W(110) (clean surface), tetrakis(dimethylamido)hafnium adsorbed on a full inhibitor layer of 1,2,4-triazole (bound by triazole → C2H3N3*; 2.7 per nm²), 1.48 nm² of surface per supercell by r2SCAN+rVV10 => shortest distance from the molecule's Hf to an inhibitor's N 2.23 Å, height of the precursor Hf atom above the topmost heavy atom of the undisturbed layer 2.6 Å, Q_Bader(adsorbate) 0.06 e